Simulation summary

With VASP (PBEsol), we obtain for a solid solution of 40 mol% AlSb in GaSb, Zn-doped at a level of 10^18.9 cm⁻³, grown under hydrogen (10^−3 bar, 440 °C, anion share 0.5) and thermally annealed at 350 °C a log₁₀ of the valence-band hole concentration in cm⁻³ of 18.90, a log₁₀(compensating charge density/cm⁻³) of 12.09, a log₁₀ solid solubility (cm⁻³) of 20.36 and a dopant supersaturation of -0.438 eV.